First-principles data

rhombohedral Sc<sub>6</sub>YGaO<sub>12</sub> (No. 148) by TPSS (remark: doubtful: it includes the strain energy of another functional's geometry) -> formation enthalpy -3.38 eV per atom
monoclinic Ba<sub>2</sub>Y<sub>2</sub>O<sub>5</sub> (No. 12), -4.5% axial strain in the [100] direction by PBEsol (remark: without LO-TO splitting) -> highest-frequency Γ mode without LO–TO splitting 519 cm-1
monoclinic V<sub>2</sub>S<sub>5</sub> (No. 11) by HSE06+D3(BJ) -> average electron effective mass 0.41 mₑ
orthorhombic MgZnS<sub>2</sub> (No. 33) by r²SCAN -> static k value 7.4